DFT results

3C-SiC (F-43m) with Te on 3.7% of the Si sites (1.8×10²¹ cm⁻³), periodic array of neutral dopants, at the undoped r2SCAN lattice, site symmetry -43m, no spin-orbit coupling by LAK on r2SCAN geometries (remark: not checked against measurements; another form is close in energy, and other methods may prefer it) → Fermi level relative to the conduction band minimum of the undoped host at the same electron concentration with a jellium background 1.052 eV
3C-SiC (space group F-43m) with 0.926% of the C atoms replaced by As (4.5×10²⁰ cm⁻³), periodic dopants in the neutral charge state, lattice vectors of the r2SCAN-relaxed undoped host, spin-orbit effects omitted by TASK on r2SCAN geometries (remark: not checked against measurements) → Fermi level relative to the conduction band minimum of the undoped host at the same electron concentration with a jellium background 0.325 eV
Fd-3m Ge_(1−x)Bi_x with x = 1.56% (6.8×10²⁰ substitutional Bi atoms per cm³), periodic dopants in charge state q = 0, undoped lattice parameters from r2SCAN, w/o SOC, CB edge taken as Ec(L) by HSE06 on r2SCAN geometries (remark: not checked against measurements) → height of the Fermi level above the conduction band bottom for rigid-band doping of the pure crystal to the same free-electron density 0.401 eV, Fermi-level density of states N(EF) for the same number of electrons in rigid host bands 4.5e+21 per eV per cm³
ZnO (P63mc) with Lu on 6.25% of the Zn sites (2.6×10²¹ cm⁻³), periodic array of neutral dopants, at the undoped r2SCAN lattice, no spin-orbit coupling by LAK on r2SCAN geometries (remark: not checked against measurements) → height of the Fermi level above the conduction band bottom for rigid-band doping of the pure crystal to the same free-electron density 1.737 eV, Fermi-level density of states N(EF) for the same number of electrons in rigid host bands 3.3e+21 per eV per cm³